At the linear response in r2SCAN level, tetragonal Ti2Al3 [P4/m] shows a λe-ph of 0.28.

According to linear response in r2SCAN, orthorhombic Ba2AuIn5 [Amm2] has a λe-ph of 0.50.